DFT results

Q: What does dielectric-dependent r2SCAN hybrid on r2SCAN geometries give for Mn_In at the P-core Lomer edge dislocation in cubic InP [No. 216] (Burgers vector 1/2⟨110⟩, line along ⟨110⟩, glide plane (001), core structure: 5/7 ring, one defect per 16.7 Å of line) (remark: the same calculation in r2SCAN missed its lab check in Si; includes the potential of a charged line, which depends on the cell; the crystal between the cell's cores is strongly sheared)?
A: The defect–dislocation binding energy for q = -1, positive for attraction is 0.50 eV.

Task: estimate the HSE06 on r2SCAN geometries result for interstitial O at the perfect screw dislocation in Ge [Fd-3m] (Burgers vector 1/2⟨110⟩, line along ⟨110⟩, core structure: glide set, reconstructed with a double period, one defect per 16.1 Å of line) (remark: the same calculation in r2SCAN missed its lab check in Si; an electronic state is unsure).
Answer: defect–dislocation binding energy for q = 0, positive for attraction 1.31 eV

Task: estimate the dielectric-dependent r2SCAN hybrid on r2SCAN geometries result for Be on Ga's site at the Sb core of the 90° Shockley partial in GaSb [F-43m] (Burgers vector 1/6⟨112⟩, line along ⟨110⟩, glide plane (111), core structure: glide set, with the double-period reconstruction, one defect per 17.3 Å of line) (remark: the same calculation in r2SCAN missed its lab check in Si; includes the potential of a charged line, which depends on the cell; an electronic state is unsure).
Answer: defect–dislocation binding energy for q = -1, positive for attraction 0.33 eV

Q: What does HSE06 on r2SCAN geometries give for palladium replacing silicon at the Shockley partial of 90° character in cubic Si [No. 227] (Burgers vector 1/6⟨112⟩, line along ⟨110⟩, glide plane (111), core structure: glide set, with the single-period reconstruction, one defect per 15.4 Å of line) (remark: the same calculation in r2SCAN missed its lab check)?
A: The binding energy to the dislocation (positive = attractive) at a Fermi level 0.1 eV above the VBM is 1.62 eV and the binding energy to the dislocation (positive = attractive) at a Fermi level 0.98 eV above the VBM is 1.87 eV.

Q: What does HSE06 on r2SCAN geometries give for Si-site Ti in the core of the 90° Si-core Shockley partial in cubic SiC [No. 216] (Burgers vector 1/6⟨112⟩, line along ⟨110⟩, glide plane (111), core structure: glide set, with the double-period reconstruction, one defect per 12.3 Å of line) (remark: the same calculation in r2SCAN missed its lab check in Si)?
A: The defect–dislocation binding energy for q = 0, positive for attraction is 0.82 eV.

Q: What does HSE06 on r2SCAN geometries give for Zn-site Mg in the core of the 30° Zn-core Shockley partial in cubic ZnS [No. 216] (Burgers vector 1/6⟨112⟩, line along ⟨110⟩, glide plane (111), core structure: glide set, unreconstructed, one defect per 15.2 Å of line) (remark: the same calculation in r2SCAN missed its lab check in Si)?
A: The binding energy to the dislocation (positive = attractive) at a Fermi level 1.05 eV above the VBM is 0.08 eV and the binding energy to the dislocation (positive = attractive) at a Fermi level 2.42 eV above the VBM is 0.12 eV.

Task: estimate the r²SCAN result for B-site P in the core of the 90° B-core Shockley partial in cubic BAs [No. 216] (Burgers vector 1/6⟨112⟩, line along ⟨110⟩, glide plane (111), core structure: glide set, with the double-period reconstruction, one defect per 13.5 Å of line) (remark: this method missed its lab check in Si; the clean dislocation would itself be charged; includes the potential of a charged line, which depends on the cell).
Answer: defect–dislocation binding energy for q = +2, positive for attraction 2.39 eV

Q: What does HSE06 on r2SCAN geometries give for interstitial H at the core of the pure-edge Lomer dislocation with Ga core atoms in cubic GaAs [No. 216] (Burgers vector 1/2⟨110⟩, line along ⟨110⟩, glide plane (001), core structure: 5/7 ring, one defect per 16.0 Å of line) (remark: the same calculation in r2SCAN missed its lab check in Si; includes the potential of a charged line, which depends on the cell; the crystal between the cell's cores is strongly sheared)?
A: The binding energy to the dislocation (positive = attractive) at a Fermi level 0.28 eV above the VBM is 1.62 eV and the binding energy to the dislocation (positive = attractive) at a Fermi level 0.69 eV above the VBM is 1.62 eV.